compound	symmetry	system	functional	remark	result
IrO2 (iridium(IV) oxide)	P4_2/mnm	Pt_Ir center	r²SCAN	-	QTAIM atomic charge q(Pt) 1.73 e; local magnetic moment on Pt 0 μ_B; relaxation volume ΔV_rel 0.8 Å^3; shortest platinum-oxygen distance 1.98 angstrom
Langmuir–Hinshelwood step SiH4* + F* → SiH3* + HF* on F-precovered (17.7 F per nm²), Si-terminated Mo3Si(110)	-	simulation cell of 1.35 nm² in the surface plane	r2SCAN+rVV10//rev-vdW-DF2	not checked against measurements; the surface itself rearranges; it may split as it lands; the layer rearranges into a higher form than its reference, and a lower one may exist	reaction energy relative to isolated adsorbed species, without coadsorbate interactions 1.61 eV
dissociation of Ir(cyclo[C(CH2)CHCHCHCH])(CHD)* into Ir(CHD)* and cyclo[C(CH2)CHCHCHCH]* on the Ir(100) surface	-	chd: 1,3-cyclohexadiene	harmonic transition-state theory on RPBE//rev-vdW-DF2	the barrier may be far too high, as the path may not begin at the reactant's lowest pose	log10 of the reverse rate constant in s⁻¹ at 300 °C, per site at unit coverages -6.9
second intermediate in the aqueous cleavage of the Si-As bond of SiF3-AsH2 (a cluster model of arsenic-doped silicon) by HF2⁻	-	3 further explicit waters, etchant at 1 mol/L, associative path; at this point: adduct	ωB97M-V/SMD//B3LYP-D4	-	Wiberg bond order (WBO) of the silicon–arsenic bond to the leaving group 0.69; IAO partial charge of the central Si 1.81 e; partial charge on the leaving arsenic from intrinsic atomic orbital analysis -0.29 e